DFT-HSE06 gives substitutional gallium on the nickel site (GaNi) (11-fold site) in Ni2Ge (No. 194) (1 in 24) a DOS within ~0.4 eV of EF of 0.362 states/eV per atom.

MS-B86bl predicts that substitutional lithium on the iridium site (LiIr) in IrAl3 (No. 194) (5.56% Li) has a DOS within ~0.4 eV of EF of 0.233 states/eV per atom.